{"formula": "Fe-doped polar orthorhombic HfO2 (Pca2₁) with Fe on 6.25% of cation sites and charge-compensating vacancies on 1.56% of O sites", "case": "σ = 0, Hf30Fe2O63 SQS (one configuration), homogeneous P reversal through P4_2/nmc", "xc": "DFT-PBEsol", "remark": "the same calculation in r2SCAN+rVV10 missed its lab check; the tetragonal structure is distorted; real films switch at far lower fields", "intrinsic E_c from the steepest slope of the path (forward) [MV/cm]": 15.4, "intrinsic coercive field from max. dE/dP along the path, backward switching [MV/cm]": 14.3}
{"formula": "(111)-oriented Ir surface", "sg": "Fm-3m, No. 225", "case": "unreconstructed surface", "xc": "r²SCAN+rVV10 on rescaled PBEsol geometries", "remark": "not checked against measurements", "workfunction [eV]": 5.63, "observed": "Ir (fcc, Fm-3m): work function = 5.76 eV (single crystal, (111) face, field emission retarding potential)"}
{"formula": "monoclinic HfO2", "sg": "P2_1/c, No. 14", "case": "C replacing O, O site type: 4 × Hf at mean 2.20 Å, spin polarization 1 μB at q = -1 and 0 μB at q = -2", "xc": "HISS", "remark": "one charge is never the lowest (negative U); the host also self-traps holes; such values missed their lab check", "free-to-bound emission linewidth at 0 K (hole capture in charge state -2) [eV]": 0.51}
{"formula": "monolayer HfSe2 on a polar monolayer of α-In2Se3-type In2S3", "case": "1×1 on 1×1 cells, the polar layer strained to fit, the polar layer's dipole towards HfSe2, which lies on its fourfold side", "xc": "rev-vdW-DF2 with spin-orbit coupling", "remark": "not checked against measurements", "energy of the HfSe2 valence-band top with respect to the polar layer's valence-band top [eV]": -0.069, "E_V − E_vac for HfSe2 (E_vac taken beneath the polar layer) [eV]": -6.969, "energy of the HfSe2 conduction band bottom minus the vacuum energy under the polar layer [eV]": -6.669}
{"formula": "non-crystalline SiO2 carrying 4.1 OH per nm² of surface", "case": "C atom (bonded to 2 H, N and C; C-N 1.46 Å, C-C 1.52 Å; one of 3 alike) of intact adsorbed Hf(NEtMe)4, 0.69 nm⁻² coverage", "xc": "HSE06 ΔSCF on r²SCAN+rVV10 geometries", "remark": "not checked against measurements; one small patch, and a learned potential made the glass; the surface is metastable, as it has a lower form; at best metastable, as a reacted form is lower", "C 1s core-level shift with respect to C bound to 2 H, N and C in gaseous TEMAH [eV]": 0.06}
{"formula": "Si0.5Ge0.5(100)-(2×1), with one F on each dimer atom", "case": "etch step F2(g) → F (on a further Ge) + F (on its neighbour Ge and a further Ge), with the surface's Ge-Ge parted (the first reaction of F2 near the Si-Ge back bond of (*Ge)(*Si)SiF2; once the site has reacted with 1 F2), at a site where one Si atom starts bonded to F at 1.59, F at 1.59, Si at 2.34, Ge at 2.38 Å, 1.22 nm² cell", "xc": "r²SCAN+rVV10", "remark": "one random arrangement of the alloy", "zero-point correction to the adsorption energy before reaction [eV]": 0.03, "ΔE_ZPE for the reaction, from isolated reactants to product [eV]": 0.04}
{"formula": "bare rutile TiO2(110)", "case": "reaction Hf(NMe2)4 → Hf(NMe2)3* + NMe2* (dissociative adsorption), 1.15 nm² cell", "xc": "HSE06-D3(BJ)//r²SCAN+rVV10", "remark": "not checked against measurements; charge probably enters the slab's conduction band, so it's sensitive to the k-mesh and method; sensitive to the slab's thickness", "adsorption energy before reaction, E(adsorbed) − E(separated) [eV]": -2.81}
{"formula": "H interstitial in amorphous InGaZnO4 (cooling rate 270 K/ps)", "xc": "DFT-r2SCAN", "remark": "a learned potential made the glass; not checked against measurements; the RPA puts such levels lower in energy", "sample-to-sample standard deviation of the transition level ε(+1/-1) between the lowest-energy sites of the respective charge states, with only the hydride counted at q = -1 [eV]": 0.11}
{"formula": "wurtzite-structure AlN containing 12.5 at.% zinc and 12.5 at.% germanium relative to total cations", "case": "relaxed lattice parameters and positions (zero stress), one Al36Zn6Ge6N48 SQS, no configurational averaging", "xc": "DFT-r2SCAN", "remark": "not checked against measurements", "unit-cell edge length a [angstrom]": 3.128, "c-axis lattice parameter [angstrom]": 5.045}
{"formula": "Hf(NMe2)4 adsorbed on bare θ-TaN(0001), ending in Ta", "case": "undissociated, 1.12 molecules/nm²", "xc": "r²SCAN+rVV10", "remark": "the surface is metastable, as it has a lower form; at best metastable, as a reacted form is lower in r2SCAN+rVV10", "surface distortion energy [eV]": 0.28, "distortion energy of the adsorbate, E_dist,ads [eV]": 1.49, "adsorbate-surface interaction energy E_int at the adsorbed geometry [eV]": -5.74, "non-local van der Waals contribution to the adsorption energy [eV]": -1.42}
{"formula": "pristine Rh(111)", "case": "C atom (bonded to 3 H and C; one of 2 alike) of intact adsorbed AlMe2(OiPr), 1.01 nm⁻² coverage", "xc": "r²SCAN ΔSCF on r²SCAN+rVV10 geometries", "remark": "not checked against measurements; partly dissociated, with a bond stretched by over 18%; at best metastable, as a reacted form is lower", "core-level C 1s binding-energy shift (relative to C bonded to 3 H and C in gaseous AlMe2(OiPr), after adding the adsorbate-free surface's work function) [eV]": -0.85, "initial-state part of the C 1s shift (relative to C bonded to 3 H and C in gaseous AlMe2(OiPr), after adding the adsorbate-free surface's work function) [eV]": 1.17, "final-state (screening) part of the C 1s shift (relative to C bonded to 3 H and C in gaseous AlMe2(OiPr), after adding the adsorbate-free surface's work function) [eV]": -2.02}
{"formula": "[Ca(NO3)(H2O)6]⁺ in aqueous solution", "case": "distorted dodecahedral, singlet, ligand bound by 2 O; ligand, in any protonation state: nitrate", "xc": "ωB97M-V/SMD//B3LYP-D4 with no outer waters", "HOMO energy level (E_HOMO) [eV]": -10.458, "E_LUMO (possibly a diffuse state) [eV]": 0.400, "continuum-model energy of solvation [kJ/mol]": -383.0, "electric dipole moment with respect to the center of mass [D]": 15.87}
{"formula": "Ru", "sg": "P6_3/mmc, No. 194", "case": "free-standing (11-20) nanofilm (thickness 0.41 nm), 3 ML thick", "xc": "PBEsol on rescaled r²SCAN geometries", "remark": "this method missed its lab check on elements' work functions", "Φ [eV]": 4.55}
{"formula": "gas-phase dissociative electron attachment e⁻ + Me2S2 → CH3SS⁻ + CH3", "case": "parent molecule: dimethyl disulfide", "xc": "ωB97M-V//ωB97X-D3(BJ)", "remark": "not checked against measurements", "thermochemical threshold E_th(0 K) [eV]": 0.81}
{"formula": "the reaction iPr-amd* → CH3CH(CH3)NC(CH2)NCH(CH3)CH3* + H* on Ni/Si-terminated NiSi(111)", "case": "iPr-amd: N,N'-diisopropylacetamidinate", "xc": "r²SCAN+rVV10//rev-vdW-DF2", "remark": "not checked against measurements", "surface reaction energy ΔE, each adsorbate in its own cell [eV]": 0.03}
{"formula": "Mg5Tl2", "sg": "Ibam, No. 72", "case": "r²SCAN meta-GGA geometry, axes labelled b, a, c from longest to shortest", "xc": "DFT-r2SCAN", "ρ₀λ product along a (constant mean free path approximation) [×10⁻¹⁶ Ω m²]": 17.2, "ρ₀λ product along b (constant mean free path approximation) [×10⁻¹⁶ Ω m²]": 15.2, "c-axis ρ₀λ figure of merit in the constant-mean-free-path approximation [×10⁻¹⁶ Ω m²]": 16.7, "ρλ product (constant mean free path, from the direction-averaged conductivity) [×10⁻¹⁶ Ω m²]": 16.3}